r²SCAN run on BaBi2O6 (space group P-31m) finished: conduction-band effective mass = 0.50 m0
r2SCAN+rVV10 run on Sr3Sb (space group Pnma) finished: Sr 4d PDOS at EF (states/eV/Sr atom) = 0.32, Sb 5s PDOS at EF (states/eV/Sb atom) = 0.002, Sb 5p PDOS at EF (states/eV/Sb atom) = 0.087
r²SCAN run on CuGaHfSe3 (space group Cmcm) finished: volume per atom = 21.9 Å3/atom
r2SCAN shifted to the HSE06 gap run on BaMn2P2 (space group I4/mmm) finished: refractive index in the long-wavelength limit = 3.32, high-frequency dielectric constant = 11.0, refractive index at 589 nm = 3.69, long-wavelength Δn = 0.179, birefringence at a wavelength of 589 nm = 0.150, E_onset (direct absorption, α = 1/μm) = 1.22 eV
r²SCAN run on Ti4GeC2Bi (space group P-6m2) finished: reflectance at a wavelength of 450 nm = 44 %, reflectance at a wavelength of 550 nm = 49 %, reflectance at a wavelength of 633 nm = 53 %, reflectance at a wavelength of 650 nm = 53 %
r²SCAN run on Ag2TiF6 (space group P42/mnm) finished: average partial charge on silver by Bader partitioning = 0.85 e, average partial charge on titanium by Bader partitioning = 2.53 e, average partial charge on fluorine by Bader partitioning = -0.70 e
r²SCAN run on Mn3C (space group P6_322) finished: ΔEf = -0.02 eV/atom [experimental value: Mn3C (Pnma): formation enthalpy = -3.6 kcal/mol (298 K)]
HSE run on Li5MnH8 (space group Cmmm) finished: theoretical lowest direct bandgap = 2.85 eV
r²SCAN run on CaMg5In2 (space group Immm) finished: second-order elastic constant C11 = 37.7 GPa, second-order elastic constant C12 = 33.4 GPa, second-order elastic constant C13 = 31.9 GPa, second-order elastic constant C22 = 75.6 GPa, second-order elastic constant C23 = 25.3 GPa, second-order elastic constant C33 = 75.2 GPa
r²SCAN run on Y4Cu3O4S4 (space group I-42m) finished: volume per atom = 15.9 Å3/atom
r²SCAN run on Ca3Ga (space group P4_2/n) finished: Ga-site Vzz = -3.66 ×10²¹ V/m², electric field gradient asymmetry η at the gallium nucleus = 0.20, magnitude of e²qQ/h at the Ga site = 15.1 MHz, highest Ga NQR frequency = 7.62 MHz
r²SCAN run on YNi4Pd8 (space group I4/mmm) finished: DOS at the Fermi level = 0.73 per eV per atom
r2SCAN+rVV10 run on RbPuGeS4 (space group P-1) finished: electron density-of-states effective mass = 9.4 m0, effective density of states for electrons at room temperature = 7.3e+20 cm⁻³, separation between the lowest conduction band and the next one of the same spin = 0.09 eV, separation between Ec↑ and Ec↓ = 1.11 eV, valence-band hole effective mass = 32 m0, hole density-of-states effective mass = 10 m0
r2SCAN + spin-orbit coupling run on Rb2AgVSe4 (space group Fddd) finished: r2SCAN-calculated gap including spin-orbit effects = 1.26 eV
r²SCAN run on GdRu2Ge2 (space group I4/mmm) finished: mean ε2 over 800–2500 nm (interband only, no Drude term) = 18
r2SCAN+U run on K3NpCl7 (space group Cm) finished: magnitude of the spin contribution to the neptunium magnetic moment in the presence of SOC = 2.75 μB, total spin moment (SOC included) = 2.87 μB per formula unit
r2SCAN shifted to the HSE06 gap run on Sr2HfGeO6 (space group P4/mmm) finished: refractive index in the long-wavelength limit = 1.95, high-frequency dielectric constant = 3.80, refractive index at 589 nm = 1.98, long-wavelength Δn = 0.014, birefringence at a wavelength of 589 nm = 0.015, V-number = 43
r²SCAN run on K2RhTe3O12 (space group R-3m) finished: net magnetization = 0.00 μB per atom
r²SCAN run on Ti4SbN2S (space group P-6m2) finished: CIELAB lightness = 79, a* value = 0.00, b* value = 4, C* value in CIELAB color space = 4
r2SCAN+rVV10 run on C8H16N2O2S2 (space group P2_1/c) finished: average partial charge on carbon by Bader partitioning = 0.29 e, average partial charge on hydrogen by Bader partitioning = 0.17 e, average partial charge on oxygen by Bader partitioning = -1.20 e, average partial charge on nitrogen by Bader partitioning = -1.30 e, average partial charge on sulfur by Bader partitioning = 0.02 e
r²SCAN run on Ni2Zn11 (space group I-43m) finished: Ni-site Vzz = -1.03 ×10²¹ V/m², electric field gradient asymmetry η at the nickel nucleus = 0.00, magnitude of e²qQ/h at the Ni site = 4.02 MHz, highest Ni NQR frequency = 2.01 MHz
r²SCAN run on Zr2Ni2AlBi (space group I-42d) finished: compression modulus = 124 GPa
r2SCAN+U+rVV10 run on Li2MnGeBr6 (space group R3) finished: average partial charge on lithium by Bader partitioning = 0.91 e, average partial charge on manganese by Bader partitioning = 1.36 e, average partial charge on germanium by Bader partitioning = 1.03 e, average partial charge on bromine by Bader partitioning = -0.70 e
r²SCAN run on Ca2Pt5InAl2 (space group P4/mbm) finished: DOS(EF) (with SOC) = 0.35 per eV per atom
r2SCAN+rVV10 run on La6SbTe3S2 (space group C2/m) finished: mean ε2 over 800–2500 nm (interband only, no Drude term) = 17
r2SCAN+rVV10 run on Na2Pb3NpS6 (space group C2/m) finished: volume per atom = 24.5 Å3/atom
r²SCAN run on Hf2IrAu (space group P4/mmm) finished: interband part of Im ε(ω) at a photon energy of 0.5 eV = 61, interband part of Im ε(ω) at a photon energy of 0.75 eV = 65, interband part of Im ε(ω) at a photon energy of 1 eV = 49, interband part of Im ε(ω) at a photon energy of 1.25 eV = 30, interband part of Im ε(ω) at a photon energy of 1.5 eV = 16, interband part of Im ε(ω) at a photon energy of 2 eV = 8.3
r²SCAN run on V4RuIr3 (space group Pmc2_1) finished: net magnetization = 0.00 μB per atom
r²SCAN run on ScHfNi4Ga2 (space group P-6m2) finished: Drude plasma frequency = 4.41 eV, root-mean-square Fermi velocity = 4.05 ×10⁵ m/s, figure of merit ρ0λ = 10.9 ×10⁻¹⁶ Ω m², ωp,min = 3.17 eV, ωp,max = 4.91 eV, resistivity–mean free path product along the best axis = 8.95 ×10⁻¹⁶ Ω m²
r2SCAN+rVV10 run on AuSn5Se4 (space group I4/mmm) finished: optical absorption per unit volume of a small spherical particle in water between 400 and 700 nm = 11 μm²/μm³, optical absorption per unit volume of a small spherical particle in water between 700 and 1350 nm = 3.6 μm²/μm³
r²SCAN run on BaMg6In4 (space group P-6m2) finished: average partial charge on barium by Bader partitioning = 1.19 e, average partial charge on magnesium by Bader partitioning = 1.36 e, average partial charge on indium by Bader partitioning = -2.34 e
r²SCAN run on Y2ScZn3 (space group P4/mmm) finished: resistivity–mean free path product along the worst axis = 16.0 ×10⁻¹⁶ Ω m²